DFT results

Crystal  Space group  System  Theory  Remark  Result
Sr2MgGe2O7  P-421m  electrons  HSE06 with spin–orbit coupling  -  Seebeck coefficient α for a doping density of 1e+18/cm³ at 900 K -526 μV K⁻¹; Seebeck coefficient α for a doping density of 1e+19/cm³ at 900 K -330 μV K⁻¹; Seebeck coefficient α for a doping density of 1e+20/cm³ at 900 K -150 μV K⁻¹
Li4UO5  I4/m  -  r²SCAN  without LO-TO splitting  highest phonon wavenumber at q = 0 (without LO–TO splitting) 717 cm-1
tantalum tetrachloride (TaCl₄)  C2/m  -  r²SCAN with spin–orbit coupling  The undoped crystal's own electrons and holes change the coefficient by 10 μV/K or more up to 10¹⁹ per cm³ at 900 K, and the second set's often at heavier doping and lower temperature too. Those values, of which some even have their sign reversed, hang on the gap, and on giving electrons and holes the same relaxation time. r2SCAN usually makes a gap too narrow. HSE06 gives these bands a gap of 2.09 eV; The holes are so heavy that they may hop rather than move in bands, which the calculation assumes  undoped Seebeck coefficient along the best-conducting direction at 900 K -827 μV K⁻¹; S (undoped, second-best conducting axis, 900 K) -772 μV K⁻¹; Seebeck coefficient S of the undoped material at 900 K along the principal axis of lowest conductivity -806 μV K⁻¹
ZnWN₂  P6₃mc  -  HSE06 with spin–orbit coupling  -  intrinsic Seebeck coefficient along the a axis at 300 K 1 μV K⁻¹; intrinsic Seebeck coefficient along the a axis at 600 K -23 μV K⁻¹; intrinsic Seebeck coefficient along the a axis at 900 K -29 μV K⁻¹; thermoelectric power of the undoped crystal parallel to the c axis at 300 K -230 μV K⁻¹; thermoelectric power of the undoped crystal parallel to the c axis at 600 K -187 μV K⁻¹; thermoelectric power of the undoped crystal parallel to the c axis at 900 K -169 μV K⁻¹
SrNb2V2O11  Cm  -  r²SCAN  -  percentage lattice strain Δa/a at 1% volume dilatation 0.32; per cent change in b-axis length for a unit-cell volume change of 1 per cent 0.18; relative change in cell parameter c (%) for a relative volume change of 1% 0.52
Cu₂ZnGeTe₂S₂  C2  -  r²SCAN  -  elastic stiffness C46 1.9 GPa
Li₂IrIn  F4̄3m  electrons as charge carriers  HSE06 with spin–orbit coupling  -  Seebeck coefficient α for a doping density of 1e+18/cm³ at 900 K -12 μV K⁻¹; Seebeck coefficient α for a doping density of 1e+19/cm³ at 900 K -12 μV K⁻¹; Seebeck coefficient α for a doping density of 1e+20/cm³ at 900 K -12 μV K⁻¹; Seebeck coefficient α for a doping density of 1e+21/cm³ at 900 K -11 μV K⁻¹
BaY₂PtO₅  P4/mbm  -  r²SCAN  -  Ba c-axis RMS displacement at 298 K 0.094 Å; rms displacement of Ba perpendicular to c at 298 K 0.079 Å; Y c-axis RMS displacement at 298 K 0.068 Å; rms displacement of Y perpendicular to c at 298 K 0.066 Å; Pt c-axis RMS displacement at 298 K 0.050 Å; rms displacement of Pt perpendicular to c at 298 K 0.060 Å
Ge2V2O7  C2/c  -  r²SCAN+U  -  calculated min. direct gap 1.96 eV
SrAlGeH  P3m1  -  r²SCAN  -  mean on-site interatomic force constant (IFC) for Sr 71 N/m; mean on-site interatomic force constant (IFC) for Al 155 N/m; mean on-site interatomic force constant (IFC) for Ge 129 N/m; mean on-site interatomic force constant (IFC) for H 63 N/m
Ba4Zr3TiO12  I4mm  electrons  r²SCAN with spin–orbit coupling  -  peak τ-scaled power factor σS²/τ at 300 K under the constraint abs(S) ≥ 100 μV K⁻¹ 16 ×10¹⁰ W/(m K² s)
CaPb₂UO₆  P2₁/c  -  r²SCAN with spin–orbit coupling  -  carrier concentration n = p in the undoped material at 900 K 3.4e+16 per cm³
Ca3BiO3Cl3  Pnma  -  r²SCAN  -  mean on-site interatomic force constant (IFC) for Ca 106 N/m; mean on-site interatomic force constant (IFC) for Bi 308 N/m; mean on-site interatomic force constant (IFC) for O 169 N/m; mean on-site interatomic force constant (IFC) for Cl 49 N/m
lithium gadolinium tetraphosphate (LiGdP₄O₁₂)  C2/c  -  r²SCAN  -  specific heat capacity at constant volume cV (T = 298 K) 0.584 kJ/(kg K)
Sr₃BCNCl₂  Pnma  evaluated at temperature T = 300 K  r²SCAN  -  κL along a 0.82 W m-1 K-1; phonon thermal conductivity along b 3.0 W m-1 K-1; κ_lat (c axis) 1.2 W m-1 K-1
Ba3Bi2Te2S4  R-3m  -  r²SCAN with spin–orbit coupling  The undoped crystal's own electrons and holes change the coefficient by 10 μV/K or more up to 10¹⁸ per cm³ at 300 K, up to 10¹⁹ at 600 K and up to 10²⁰ at 900 K, and the second set's often at heavier doping and lower temperature too. Those values, of which some even have their sign reversed, hang on the gap, and on giving electrons and holes the same relaxation time. r2SCAN usually makes a gap too narrow. HSE06 gives these bands a gap of 0.33 eV  carrier concentration n = p in the undoped material at 300 K 7.8e+16 per cm³; carrier concentration n = p in the undoped material at 600 K 1.7e+18 per cm³; carrier concentration n = p in the undoped material at 900 K 6.7e+18 per cm³
Ba2AlH7  C2/c  at 300 K  r²SCAN  -  lattice thermal conductivity 4.2 W m-1 K-1; κL (isotopically pure) 4.2 W m-1 K-1; lattice thermal conductivity at a grain size of 100 nm 2.6 W m-1 K-1; lattice thermal diffusivity αL 3.0 mm²/s; CV 1.41 MJ/(m³ K); heat-capacity-weighted anharmonic linewidth-to-frequency ratio in percent 2.1
BaSm2S4  Pnma  at 300 K  r²SCAN+rVV10  -  median vg (heat carriers, lowest-κ direction) 1.4 km s⁻¹; median τph (heat carriers, lowest-κ direction) 19 ps
SrYAgTe₃  Pnma  -  r²SCAN+rVV10  -  specific heat capacity at constant volume cV (T = 298 K) 0.219 kJ/(kg K)
LaAgMgTe₃  P2₁/m  -  r²SCAN+rVV10  -  calculated energy band gap 0.84 eV
cadmium diphosphide (CdP₂)  Pna2₁  electrons as charge carriers  r²SCAN with spin–orbit coupling  -  Seebeck coefficient α for a doping density of 1e+18/cm³ at 300 K -535 μV K⁻¹; Seebeck coefficient α for a doping density of 1e+19/cm³ at 300 K -339 μV K⁻¹; Seebeck coefficient α for a doping density of 1e+20/cm³ at 300 K -161 μV K⁻¹; Seebeck coefficient α for a doping density of 1e+21/cm³ at 300 K -45 μV K⁻¹
Cu₂InAlSe₄  I4̄2m  -  HSE06 with spin–orbit coupling  -  Seebeck coefficient at zero doping and 600 K with 1/τ(E) ∝ DOS(E) -956 μV K⁻¹; Seebeck coefficient at zero doping and 900 K with 1/τ(E) ∝ DOS(E) -631 μV K⁻¹
La2ZnPtO6  R-3  -  r²SCAN  -  mean on-site interatomic force constant (IFC) for La 168 N/m; mean on-site interatomic force constant (IFC) for Zn 156 N/m; mean on-site interatomic force constant (IFC) for Pt 668 N/m; mean on-site interatomic force constant (IFC) for O 174 N/m
BaAsS₃  P2₁/c  evaluated at temperature T = 600 K  r²SCAN+rVV10  -  lattice thermal conductivity along the a axis within a single 100 nm grain 0.51 W m-1 K-1; b-axis κph within one 100 nm crystallite 0.52 W m-1 K-1; grain-interior phonon thermal conductivity parallel to c at 100 nm grain size 0.72 W m-1 K-1
Mg2HgCdS4  I-42m  -  r²SCAN  -  specific heat capacity at constant volume cV (T = 298 K) 0.369 kJ/(kg K)
Zn₃MnO₄  Pmn2₁  -  r²SCAN+U and HSE06  -  maximum thickness-shear electromechanical coupling coefficient k² 17.1 %; maximum clamped-film piezoelectric constant e31,f 1.34 C m⁻²; maximum thin-film energy harvesting figure of merit 20.2 GPa
Bi₂OSe₂  P4/nmm  -  HSE06 with spin–orbit coupling  -  carrier concentration n = p in the undoped material at 300 K 2.8e+15 per cm³; carrier concentration n = p in the undoped material at 600 K 6.4e+17 per cm³; carrier concentration n = p in the undoped material at 900 K 4.9e+18 per cm³
La2ScTaO7  Imma  -  r²SCAN  -  εs 36.3
Zn4B6O12Te  I-43m  holes  r²SCAN with spin–orbit coupling  -  Seebeck coefficient α for a doping density of 1e+18/cm³ at 300 K 771 μV K⁻¹; Seebeck coefficient α for a doping density of 1e+19/cm³ at 300 K 573 μV K⁻¹; Seebeck coefficient α for a doping density of 1e+20/cm³ at 300 K 376 μV K⁻¹; Seebeck coefficient α for a doping density of 1e+21/cm³ at 300 K 184 μV K⁻¹
tetragonal arsenic pentoxide  -  evaluated at temperature T = 300 K  r²SCAN  -  phonon frequency below which 50% of the heat is carried 84 cm-1; phonon frequency below which 90% of the heat is carried 193 cm-1
thorium nitride chloride (ThNCl)  P4/nmm  -  r²SCAN  without LO-TO splitting  highest phonon wavenumber at q = 0 (without LO–TO splitting) 572 cm-1
barium titanium germanate (Ba₂TiGe₂O₈)  P4bm  holes  r²SCAN with spin–orbit coupling  -  Seebeck coefficient α for a doping density of 1e+18/cm³ at 300 K 772 μV K⁻¹; Seebeck coefficient α for a doping density of 1e+19/cm³ at 300 K 574 μV K⁻¹; Seebeck coefficient α for a doping density of 1e+20/cm³ at 300 K 375 μV K⁻¹; Seebeck coefficient α for a doping density of 1e+21/cm³ at 300 K 173 μV K⁻¹